Calculations on the reaction Ru(EtCp)2* → Ru(cyclo[C(CHCH3)CHCHCHCH])(EtCp)* + H* on Ru(0001) precovered with 5.0 H per nm² (periodic surface cell of 1.59 square nanometres) with r2SCAN+rVV10//rev-vdW-DF2 (remark: the same calculation in rev-vdW-DF2 missed its lab check on clean surfaces' barriers; the search may have missed a lower arrangement of the layer) yield an Ea from the adsorbed reactant of 0.46 eV and a ΔΔE_TS (covered − clean, each vs. gas phase) of 0.12 eV.
With r2SCAN+rVV10//rev-vdW-DF2, we obtain for the decomposition of adsorbed Al(CH₃)₃ to adsorbed Al(CH₃)₂ and CH₃ over the molybdenum (110) surface with 7.1 preadsorbed CH₃ per square nanometer (periodic surface cell of 1.12 square nanometres) (remark: the same calculation in rev-vdW-DF2 missed its lab check on clean surfaces' barriers; the layer rearranges into a higher form than its reference, and a lower one may exist; getting through the layer probably has a higher barrier) an Ea from the adsorbed reactant of 0.58 eV and a transition-state energy referenced to the vapor-phase reactant of -0.07 eV.